Simulation summary

According to ωB97M-V//r2SCAN+rVV10, a neutral N atom on P's site in H-covered GaP(001)-2×2 (one H on each dimer, 1.18 nm² cell) (remark: r2SCAN+rVV10 missed its lab check) has a segregation energy from the ninth atomic layer to the top atomic layer (a covered site) (negative if favourable) of -0.40 eV, a segregation energy from the ninth atomic layer to the top atomic layer (a threefold site next to one anion) (negative if favourable) of -0.14 eV, a layer-9-to-layer-3 segregation energy, counting atomic layers (negative means favourable) of -0.70 eV, a ΔE_seg, 9th → 5th atomic layer (< 0 if favourable) of -0.03 eV and a segregation energy E(atomic layer 7) − E(atomic layer 9) of -0.17 eV.